Calculated properties

melt-quenched amorphous In<sub>30.3</sub>Si<sub>8.1</sub>O<sub>61.6</sub> was studied in r2SCAN (remark: a learned potential made the glass), where its static dielectric constant equals 13.8.